Within PBEsol, the (11-20) surface of NiPt (space group R-3m) (5.4 Å film) is found to have a magnetic moment of 0.58 Bohr magnetons per atom.

Within PBE, a sheet of BN is found to have an ionization energy of 5.82 eV.

Within PBEsol, the VSiC₂ (112̄0) surface (space group R3m, #160) (7.7 Å thick) is found to have a work function of 4.52 eV.

Within rSCAN, a sheet of rhombohedral Bi₂Se₃ (1-layer) (remark: doubtful: it includes the strain energy of another functional's geometry) is found to have an enthalpy of formation of -0.41 eV/atom.